Calculated properties

CO2-III (space group Cmce) was studied in DFT-LDA (remark: doubtful: it includes the strain energy of another functional's geometry), where its energy per atom referenced to the Pa-3 structure equals 8.44 meV/atom.